Computed values

We ran DFT (PBEsol) on Cu3 Mn1 Se2 Te2 (space group #35) and found that its bulk modulus is 32 GPa.

When Mn4PtPd2Ni3 (space group P4mm) is calculated with r2SCAN meta-GGA, the bulk modulus is 161 GPa.

When Pt2Zn4InSi (space group P-6m2) is calculated with PET-OMAD-S (machine-learned potential), the bulk modulus is 127 GPa.

We ran PET-OMat-S (machine-learned potential) on Nb1 Ta7 (space group #12) and found that its bulk modulus is 185 GPa.

We ran DFT (PBEsol) on Ba1 F6 Na1 V1 (space group #149) and found that its bulk modulus is 51 GPa.

We ran DFT (PBEsol) on Cr1 Ru9 V2 (space group #123) and found that its bulk modulus is 312 GPa.

We ran r2SCAN meta-GGA on Ir1 Na1 S2 (space group #164) and found that its bulk modulus is 81 GPa.

When In1 O1 Sc3 (space group #221) is calculated with DFT (PBEsol), the bulk modulus is 108 GPa.